DFT results

formula, system, method, WF [eV]
SrAuBi₂, "(100)-oriented film, thickness ≈ 7 Å, indices referred to the ordered cell, Eu substituted for the outermost Sr", HSE06, 3.81